First-principles data

O3ScY (Ibca, No. 73)
functional: r2SCAN with HSE06 band edges
remark: only lower bounds
n-type doping limit below the CBM: -0.03 eV

Ag10Si4O13 (P-1)
functional: r2SCAN with HSE06 band edges
n-type doping limit below the CBM: 0.18 eV